First-principles data

At the HSE06+D3 level, In<sub>2</sub>Tl<sub>4</sub>Se<sub>5</sub> (space group P31m) shows a magnetization M of 0.0 μB per atom.
According to r²SCAN+rVV10, BiIn3Te6 (space group Pnma) has a magnetization M of 0.0 μB per atom.